First-principles data

Task: estimate the OFR2 result for chalcopyrite MgGeP2.
Answer: atomic volume 21.8 Å3/atom

Q: What does rVV10 give for C2H8MnN2O4Te2 [P2_1/c] (at 8 GPa)?
A: The atomic volume is 10.8 Å3/atom.

Q: What does DFT (PBEsol) give for Au7Cu [I4/mmm]?
A: The atomic volume is 16.4 Å3/atom.

Q: What does rev-vdW-DF2 give for Nb3AsS6 [P2_1/m]?
A: The ΔHf is -0.89 eV atom⁻¹.

As measured, unstrained As2SSe2 (amorphous) has an optical gap of 1.62 eV (298 K, photon energy where absorption coefficient is about 8 cm-1, optical transmission).
Task: estimate the vdW-DF-C09 result for As2SSe2 [R-3m] (+2.4% uniaxial strain along [11-20], other dimensions held).
Answer: calculated electronic band gap 0.33 eV

Q: What does SevenNet-l3i5 (machine-learned potential) give for Zr3Nb2Pt [Cmmm]?
A: The ΔHf is -0.26 eV atom⁻¹.

Task: estimate the DFT (PBEsol) result for VMo2 [P2_1/m].
Answer: ΔHf -0.09 eV atom⁻¹

Task: estimate the DFT (PBEsol) result for YAgO2 [R-3m].
Answer: calculated electronic band gap 2.57 eV

Task: estimate the DFT (r2SCAN) result for Y2RePt3Si4 [P-4m2] (+1.5% biaxial strain in the (001) plane).
Answer: atomic volume 17.4 Å3/atom

Q: What does r²SCAN+rVV10 give for CrCo2 [Cmcm] (-2% biaxial strain in the (001) plane)?
A: The atomic volume is 9.9 Å3/atom.

Task: estimate the AM05 result for LaCoNb2O7Br [P4/mmm].
Answer: net magnetic moment μ 0.25 μB/atom

Q: What does SevenNet-l3i5 (machine-learned potential) give for RuCo8 [I4/mmm] (remark: without LO-TO splitting)?
A: The highest optical phonon frequency at Γ is 266 cm-1.